Compound, Symmetry, Case, Functional, Result
hexagonal BaPtZn, "P63/mmc, #194", "neutral Zn-on-Pt antisite defect (ZnPt), 36-site supercell", HSE06, density of states within about 0.4 eV of the Fermi level 0.394 states/eV per atom
tetragonal TiAu4, "I4/m, #87", -, r2SCAN, volume 17 Å³ per atom